DFT results

Task: estimate the GGA-PBEsol result for Ba4Hg2AsP3 (Cm).
Answer: formation energy per atom -0.89 eV per atom

Q: What does DFT-LDA give for the Ni-Au-Cu compound NiAu₆Cu₅ (#71) (remark: doubtful: it includes the strain energy of another functional's geometry)?
A: The formation energy per atom is 0.00 eV per atom.

Q: What does DFT-LDA give for the Zr-Ag-Sn compound Zr₅AgSn₃ (#193) (remark: doubtful: it includes the strain energy of another functional's geometry)?
A: The formation energy per atom is -0.57 eV per atom.

Q: What does PET-OMAD-S (machine-learned potential) give for Cd₂Hg₄S₃Se₃ (#8)?
A: The formation energy per atom is -0.32 eV per atom.

Task: estimate the GGA-PBEsol result for BaAl₄O₇ (barium aluminum oxide) (#176).
Answer: formation energy per atom -3.10 eV per atom

Q: What does PET-OMAD-S+D3(BJ) (machine-learned potential) give for a sheet of HfSe2 (R-3m) (1 layer)?
A: The formation energy per atom is -1.13 eV per atom.

Task: estimate the HSE result for SrLa5In4 (P4/mmm) (remark: doubtful: it includes the strain energy of another functional's geometry).
Answer: formation energy per atom -0.47 eV per atom

Task: estimate the PET-OMAD-S (machine-learned potential) result for Sc₄Hf₄Bi₃As (scandium hafnium bismuth arsenide) (#107).
Answer: formation energy per atom -0.57 eV per atom

Task: estimate the r²SCAN result for HfNbTi₂O₈ (hafnium niobium titanium oxide) (#65).
Answer: formation energy per atom -3.27 eV per atom

Task: estimate the rMS-RPBEl result for Mg₂Zn₂S₃Se (#123).
Answer: formation energy per atom -0.83 eV per atom

Task: estimate the DFT-LDA result for TiMo3 (Cmmm) (remark: doubtful: it includes the strain energy of another functional's geometry).
Answer: formation energy per atom -0.07 eV per atom

Q: What does MACE-MPA-0 (machine-learned potential) give for AlInO₃ (aluminum indium oxide) (#12)?
A: The formation energy per atom is -2.42 eV per atom.